Simulation summary

Hf₂Lu₂N₃ in C2/m, No. 12 was studied in r²SCAN, where its density equals 12.46 g/cm³, its energy above competing phases equals 80 meV/atom, its cohesive energy equals 6.81 eV/atom and its states at Fermi level equals 0.26 per eV per atom. MgNb2O4 in Pnnm was studied in r²SCAN, where its density equals 5.83 g/cm³, its energy above competing phases equals -10 meV/atom and its cohesive energy equals 6.46 eV/atom. Measurements on AlNdO3 (R-3c) find a density of 6.89 g/cm³ (perovskite, from unit-cell volume). Within r²SCAN+rVV10, AlNdO₃ perovskite in R3̄c, No. 167 is found to have a density of 6.92 g/cm³ and an energy above competing phases of -107 meV/atom. Within r²SCAN+rVV10, half-Heusler MgCuSb in F-43m is found to have a density of 5.95 g/cm³, an energy above competing phases of -56 meV/atom, a cohesive energy of 3.24 eV/atom and a states at Fermi level of 0.11 per eV per atom.